DFT results

amorphous In-Ga-O with In:Ga = 1:5, O atom (bonded to 2 In and 2 Ga; 3.15 Å from the defect) at an O vacancy holding one H (charge +1; as H on metal; the missing O was bonded to 3 Ga; nearest metals Ga at 1.8 Å, Ga at 2.2 Å, Ga at 2.3 Å, Ga at 2.8 Å and Ga at 3.4 Å)
functional: HSE06 on r2SCAN geometries
remark: such values missed their lab check; a learned potential made the glass
¹⁷O quadrupolar coupling constant C_Q: -2.19 MHz

melt-quenched amorphous InGaZnO4 (quench rate 3 K/ps), O vacancy (charge +1; the missing O was bonded to 3 Ga; nearest metals Ga at 1.8 Å, Ga at 2.0 Å, Ga at 2.4 Å, Ga at 2.8 Å and Zn at 3.4 Å)
functional: DFT-HSE06
remark: not checked against measurements; a learned potential made the glass
energy relative to the average of the two neighboring charge states (positive if this form is never stable): 1.88 eV

amorphous HfO2 surface with an OH density of 6.7 nm⁻², reaction O-H* + Hf(OtBu)4 → O-Hf(OtBu)3* + tBuOH (Hf(OtBu)4 = tetrakis(tert-butoxo)hafnium) at a full inhibitor layer of (dimethylamino)trimethylsilane (bound by SiMe3(NMe2) + H* → SiC3H9* + C2H7N; 2.5 per nm²), less one molecule per cell,, in-plane cell area 1.19 nm², pressure of the gas 10 Pa
functional: transition-state theory on ωB97M-V//r2SCAN+rVV10
remark: not checked against measurements; crowded by its periodic images; one patch of a glass that a learned potential made; with estimated vibrations
log10 of the site-normalized net reaction rate in s⁻¹ at 150 °C, with competing channels neglected: -8.5
log10 of the site-normalized net reaction rate in s⁻¹ at 250 °C, with competing channels neglected: -8.2
log10 of the site-normalized net reaction rate in s⁻¹ at 350 °C, with competing channels neglected: -8.0

Zr(C2O4)(OH)3(H2O)⁻ (aq), distorted octahedral, singlet, ligand bound by 2 carboxyl O; ligand, in any protonation state: oxalate
functional: B3LYP-D4/C-PCM with no outer waters
Zr–O(carboxyl) distance: 2.212 Å
Zr–O distance to the hydroxido ligand: 2.007 Å
Zr–OH₂ distance: 2.375 Å

bare Mo(110), diethyl disulfide adsorbed, 1.12 nm² cell, gas at 10 Pa
functional: transition-state theory on rev-vdW-DF2//r2SCAN+rVV10
remark: this method missed its lab check on desorption
log10 θ_eq of the intact molecule at 250 °C, neglecting reactions: 0.0

ZB InP, Cd substituting for In, -1 charge state, 1 × 10²⁰ defects per cm³, excluding phonon scattering by free carriers
functional: r2SCAN + T-matrix and Boltzmann transport
remark: this method missed its lab check on dopants that give free carriers; the defect's scattering is probably a little low
κ_lat(200 K): 67.0 W m-1 K-1
κ_lat(400 K): 32.6 W m-1 K-1
κ_lat(600 K): 20.1 W m-1 K-1

the gas-phase reaction Pt(MeCp)Me3 → PtMe3 + MeCp
functional: CCSD(T)//PBE0-D3(BJ)
remark: not checked against measurements
BDE_298: 321.8 kJ/mol

amorphous In-Ga-Zn oxide (In:Ga:Zn = 1:4:1), In atom (neighbours O at 2.07, 2.08, 2.09, 2.10 and 2.29 Å; nearest metal Ga at 3.05 Å; 6.28 Å from the defect) at an O vacancy holding one H (charge 0; as H on metal; the missing O was bonded to 1 In, 1 Ga and 2 Zn; nearest metals Zn at 1.7 Å, Zn at 1.9 Å, Ga at 2.2 Å, In at 2.4 Å and Ga at 3.5 Å)
functional: LAK on r2SCAN geometries
remark: a learned potential made the glass; this form is never the stable one in HSE06
local s spin magnetization inside the PAW sphere: 0.003 electrons
α minus β p-electron population in the atom's PAW sphere: 0.003 electrons
d-projected spin population within the atomic PAW sphere: 0.001 electrons

Ru(0001) surface at 1/4 monolayer oxygen coverage
functional: RPBE
remark: the added element's arrangement is assumed
WF: 5.07 eV

amorphous SiO2 surface with an OH density of 4.1 nm⁻², reaction O-[C8H11O2Si]* + Ru(EtCp)2 → O-Ru(EtCp)* + [C8H11O2Si]EtCp (Ru(EtCp)2 = bis(ethylcyclopentadienyl)ruthenium) at a full inhibitor layer of trimethoxy(phenyl)silane (bound by SiPh(OMe)3 + H* → SiC8H11O2* + CH4O; 2.1 per nm²), 1.45 nm² surface unit cell
functional: HSE06-D3(BJ)//r2SCAN+rVV10
remark: not checked against measurements; one patch of a glass that a learned potential made; the slab has a lower form
E(adsorbed products) − E(separated reactants): 2.25 eV

gas-phase electron-impact dissociative ionization SnH2(OH) + e⁻ → OH⁺ + SnH2 + 2e⁻
functional: ωB97M-V//ωB97X-D3(BJ)
remark: not checked against measurements
thermochemical threshold E_th(0 K): 15.70 eV

m-phase ZrO2 (P21/c) containing yttrium at 12.5% and molybdenum at 6.25% of all cations, zero external stress, random alloy modelled by one Zr26Y4Mo2O64 SQS
functional: HSE06 on r2SCAN+rVV10 geometries
remark: not checked against measurements
computed E_gap (counting any defect levels): 3.08 eV

gaseous Ni(vtms)(CO)2⁺, doublet, cation of: dicarbonyl(vinyltrimethylsilane)nickel
functional: ωB97X-D3(BJ)
Ni Hirshfeld charge: 0.23 e
Hirshfeld charge on the vinyltrimethylsilane ligand: 0.37 e
Hirshfeld partial charge on each coordinated CO: 0.19 e
Hirshfeld ρ_s(Ni): 1.00
Hirshfeld spin population on the vinyltrimethylsilane ligand: 0.02
Hirshfeld spin per CO: -0.01

gas-phase ion-pair formation e⁻ + BH(NHMe)2 → B(NHMe)2⁺ + H⁻ + e⁻
functional: PBE0-D3(BJ)//ωB97X-D3(BJ)
remark: not checked against measurements
thermochemical threshold E_th(0 K): 9.25 eV

non-polar orthorhombic (Pbcn) HfO2 with Al on 6.25% of the cation sites and compensating vacancies on 1.56% of the O sites, clamped to the polar phase's (001) plane at -1% biaxial strain, in its own lowest orientation, one quasi-random Hf30Al2O63 cell
functional: HSE06 on r2SCAN+rVV10 geometries
remark: not checked against measurements
highest occupied state relative to that of the polar Pca2_1 film (anion alignment): -0.30 eV
conduction band edge relative to that of the polar Pca21 film, with levels aligned at the anions: -0.18 eV

interstitial H in amorphous Ga2O3, mean over sites
functional: DFT-HSE06
remark: a learned potential made the glass; not checked against measurements; the RPA puts such levels lower in energy
(+/-) defect level below the bottom of the conduction band: -0.04 eV
E_CBM − ε(+1/-1), with any energy-lowering hop made in each charge state: -0.04 eV
depth of the (+1/-1) level below the conduction band edge with only the hydride included in charge state -1: -0.17 eV

Ag replacing Cu at the (101)[010] STGB in θ-CuAl2, area per solute atom of 0.92 nm²
functional: DFT-r2SCAN
remark: not checked against measurements; a lower structure of the clean boundary exists
energy of the solute at its most stable segregation site minus that on a substitutional site in bulk CuAl2: -0.23 eV

clean Ta(110), surface Ta atom (bonded to H and 10 Ta, and to O of the adsorbate; level with the adsorbate-free surface's top heavy atom) beside reacted MeOH (split into CH3O (on Ta) and H (on Ta)), 0.81 nm⁻² coverage
functional: r2SCAN+rVV10
remark: other products may be lower
bond distance R(Ta–H): 2.01 Å
shortest Ta-Ta bond distance: 2.79 Å
largest bonded Ta–Ta distance: 3.29 Å
interatomic distance of the Ta-O bond (substrate to adsorbate): 2.20 Å

gaseous GaBrI, name: bromoiodogallium
functional: ωB97M-V without VV10//ωB97X-D3(BJ)
permanent dipole moment: 1.47 D

second transition state in the aqueous cleavage of the Si-C bond of Si(OH)3-CH2NH2 (a cluster model of a low-k film, as made or after a plasma) by F⁻, 3 further explicit waters, etchant at 1 mol/L, associative path; at this point: Si-C breaks and H transfer
functional: ωB97M-V/SMD//B3LYP-D4
Si–C(leaving group) Wiberg bond index: 0.17
intrinsic atomic orbital partial charge on the central silicon atom: 1.89 e
IAO-derived partial atomic charge on the C being displaced: -0.71 e

short-circuited ZrB2(0001)/Al0.67Sc0.33N(0001)/ZrB2(0001) capacitor with a wurtzite film and Zr-terminated electrodes, monodomain layer 8 cation planes thick, lower-fraction cation ordered into zigzag chains, abrupt junctions, ZrB2 (AlB2 prototype) strained to be commensurate with the layer
functional: PBEsol in Quantum ESPRESSO on r2SCAN+rVV10 geometries
remark: not checked against measurements; carriers spilled into the film in r2SCAN+rVV10, so barriers and fields reflect a pinned band edge, not the interface
normal component of the electric field within the film (negative if directed against the polarisation): 7.7 MV/cm

single Cr atom on unsupported graphene with one V_C point defect, at its adsorption site
functional: r2SCAN+rVV10
remark: this method missed its lab check
atom–sheet distance, measured from the sheet's mid-plane: 1.25 Å

AlMeCl2 adsorbed on hydroxylated anatase TiO2(001), with 4.7 terminal OH per nm², adsorbed without dissociation, 0.78/nm²
functional: HSE06-D3//r2SCAN+rVV10
remark: not checked against measurements; the real surface's reconstruction is left out; counts from the monomer, though the vapour can be largely dimers
E_ads (negative for stable adsorption): -2.05 eV

amorphous oxide with a metal composition of In:Ga:Zn = 2:1:2, O atom (bonded to 2 In and 1 Zn at 2.00 to 2.10 Å), non-defective cell, melt-quench realization 1
functional: HSE06 on r2SCAN geometries
remark: such values missed their lab check; a learned potential made the glass
¹⁷O quadrupolar coupling constant C_Q: -3.37 MHz